- SnSi5C6 [P3m1, trigonal]: ωB97X calculated band gap 6.5 eV
- ZrCu2Ga [Fm-3m]: HISS+SOC calculated band gap 0.0 eV
- ordered In0.25Al0.75P0.5Sb0.5 [Cm, monoclinic]: GGA-PBEsol calculated band gap 0.7 eV
- SnB2TiO6 [R-3]: HISS calculated band gap 3.9 eV